* Ni8MoCr in P4/m, tetragonal: MS2 (remark: doubtful: it includes the strain energy of another functional's geometry) mixing energy relative to CrNi4 and MoNi4 in the I4/m structure 5.760 meV/atom